First-principles data

compound  space group  method  frequency of the highest optical mode at the Γ point (LO–TO splitting included) [cm⁻¹]
Nd3GdAl4O12  Pm  r²SCAN, with HSE06's ε∞  768
Sr₇PbCu₁₆O₂₄  Pmmm, orthorhombic  r²SCAN+U, with HSE06's ε∞  692
GdGaO₃  Pnma, orthorhombic  r²SCAN, with HSE06's ε∞  671
Ba₈Sr₈Ca₇GdMo₈O₄₇N  P1, triclinic  r²SCAN, with HSE06's ε∞  952
Gd2MgHfO6  Ibca  r²SCAN, with HSE06's ε∞  671
orthorhombic GdAlO₃  -  r²SCAN, with HSE06's ε∞  754
wolframite-type NiWO₄  -  r²SCAN+U, with HSE06's ε∞  902
CoAl2O4  Fd-3m  r²SCAN+U+rVV10, with HSE06's ε∞  837
double perovskite Ca₂GdTaO₆  -  r²SCAN, with PBEsol's ε∞  780
GaMoO3  C2/c  r²SCAN+U, with HSE06's ε∞  806
Gd₂ZrO₅  Cmcm, orthorhombic  r²SCAN, with HSE06's ε∞  758
Gd2Hf2O7  Fd-3m  r²SCAN, with HSE06's ε∞  791